At the r2SCAN level, a freestanding (001) thin film (t = 2.93 nm) of tetragonal tantalum arsenide (space group I4_1md, No. 109) (20-atomic-layer slab, asymmetrically terminated, topmost layer Ta) (remark: magnetic here, unlike the bulk, perhaps spuriously) shows an electronic density of states at the Fermi energy, N(E_F) of 0.229 states/(eV atom).